First-principles data

## Fe1 In3 Ir4 O14 in R-3m, no. 166
PET-OMat-S (machine-learned potential) results
remark: doubtful: the cell and its end members may not have kept one structure
energy of mixing from In2Ir2O7 and Fe2Ir2O7 in the Fd-3m structure: -7.684 meV/atom

## Sc1 Se2, 2D form
r²SCAN+D3(BJ) results
ionization energy: 6.37 eV